Computed values

Compound & Space group & System & Functional & r2SCAN+U band gap (own U, no V) [eV] \\
\hline
triplite-type Co$_2$(PO$_4$)F & No. 15 & element: Co & r2SCAN+U (U by linear response) & 5.02 \\